Within r²SCAN, Cr8N (space group P42/mnm) is found to have a ρ of 6.52 g/cc.

Mn6VO12 (space group R-3) was studied in r2SCAN+U, where its ρ equals 5.06 g/cc.

perovskite NiO3Sm (space group No. 62) was studied in r2SCAN+U, where its ρ equals 7.79 g/cc.

Within r²SCAN, Hf2RhGa2 (space group P4/mbm) (remark: elastically unstable) is found to have a ρ of 11.6 g/cc.

orthorhombic GeScSe3 (space group No. 36) was studied in r2SCAN+rVV10 (remark: elastically unstable), where its ρ equals 4.92 g/cc.

Within r2SCAN+rVV10, orthorhombic SbSn3 (space group No. 44) is found to have a ρ of 7.16 g/cc.

Within r²SCAN, orthorhombic ordered Fe7Ga0.5Al0.5 (space group No. 65) is found to have a ρ of 7.64 g/cc.

Cs(O2)4 (space group C2/m) was studied in r²SCAN, where its ρ equals 2.87 g/cc.